Calculated properties

crystal  symmetry  system  theory  remark  result
MgTiNi₂Sb₂ (magnesium titanium nickel antimonide)  I4̄2d, No. 122  -  r²SCAN+SOC  The undoped crystal's own electrons and holes change the coefficient by 10 μV/K or more up to 10¹⁹ per cm³ at 600 K and up to 10²⁰ at 900 K, and the second set's often at heavier doping and lower temperature too. Those values hang on the gap, and on giving electrons and holes the same relaxation time. HSE06 gives these bands a gap of 0.54 eV  thermoelectric power of the undoped crystal at room temperature with density-of-states scattering 461 uV/K; thermoelectric power of the undoped crystal at 600 K with density-of-states scattering 204 uV/K; thermoelectric power of the undoped crystal at 900 K with density-of-states scattering 140 uV/K
Mg₃ZnO₄ (magnesium zinc oxide)  Cm, No. 8  T = 300 K  r2SCAN meta-GGA  -  phonon frequency at which cumulative κ_lat reaches 50% of the total 97 cm^-1; phonon frequency at which cumulative κ_lat reaches 90% of the total 269 cm^-1
MnF₃ (manganese fluoride)  C2/c, No. 15  T = 600 K  r²SCAN+U  -  upper cut-off frequency enclosing 50% of the integrated spectral thermal conductivity κ(ω) for 100 nm grains 83 cm^-1; upper cut-off frequency enclosing 90% of the integrated spectral thermal conductivity κ(ω) for 100 nm grains 330 cm^-1
ZrCoBi intermetallic  F4̄3m, No. 216  n-type carriers  r²SCAN+SOC  The undoped crystal's own electrons and holes change the coefficient by 10 μV/K or more up to 10¹⁹ per cm³ at 900 K, and the second set's often at heavier doping and lower temperature too. Those values hang on the gap, and on giving electrons and holes the same relaxation time. HSE06 gives these bands a gap of 1.24 eV  (PF/τ)_max (300 K) 22 ×10¹⁰ W/(m K² s); (PF/τ)_max (600 K) 60 ×10¹⁰ W/(m K² s); (PF/τ)_max (900 K) 95 ×10¹⁰ W/(m K² s)
BaSO₄  Pnma, No. 62  hole carriers  HSE06+SOC  The holes are so heavy that they may hop rather than move in bands, which the calculation assumes  thermopower at 900 K for a doping level of 1e+18 cm⁻³ 908 uV/K; thermopower at 900 K for a doping level of 1e+19 cm⁻³ 710 uV/K; thermopower at 900 K for a doping level of 1e+20 cm⁻³ 511 uV/K; thermopower at 900 K for a doping level of 1e+21 cm⁻³ 314 uV/K
chalcopyrite ZnSnN₂  I4̄2d, No. 122  -  r2SCAN meta-GGA  -  one-dimensional r.m.s. amplitude of vibration of zinc atoms at 298 K 0.078 Å; one-dimensional r.m.s. amplitude of vibration of tin atoms at 298 K 0.066 Å; one-dimensional r.m.s. amplitude of vibration of nitrogen atoms at 298 K 0.073 Å
Ca₂RhF₈ (calcium rhodium fluoride)  C2/m, No. 12  -  HSE06 hybrid DFT  -  ion-clamped dielectric constant 2.45; index of refraction 1.56; n_max − n_min 0.074; sub-bandgap reflectance 0.048; αe 11.5 Å³ per formula unit
CeHf3O8  P1  -  r2SCAN meta-GGA  -  effective e33 along the optimum direction 2.05 C m⁻²; piezoelectric coefficient d33 maximized over crystal orientation 8.4 pC/N; maximum shear piezoelectric coefficient d 15.7 pC/N; magnitude of the hydrostatic piezoelectric coefficient dh 7.9 pC/N; maximum longitudinal piezoelectric voltage coefficient g33* 33.7 mV m/N; square of the maximum thickness-mode electromechanical coupling factor 4.6 %